First-principles data

compound & space group & system & functional & result \\
\hline
TiTaCu6 & Pmm2 & +3.6% shear strain between [100] and [001] & PET-MAD-S 1.6 (machine-learned potential) & E_strained − E_unstrained 2.029 meV/atom; τ_shear 1.416 GPa \\
CoV2RuO6 & R3 & +1% biaxial strain in the (0001) plane & LDA & magnetic moment 0.3 μ_B/atom \\